Calculated properties

formula	space group	case	method	result
YbMn2Sb2	P-3m1, #164	(20-21) face	r2SCAN	work function 3.44 eV
ordered Ga1.75Al0.25O3	P-1, #2	interstitial Ni atom (Ni(i))	the study of a defect (r2SCAN, against HSE06's band edges)	energy of formation of the defect with the Fermi energy at the gap centre, in the growth limit that favours it 2.28 eV; midgap interstitial formation energy E_form relative to the elemental phase 2.28 eV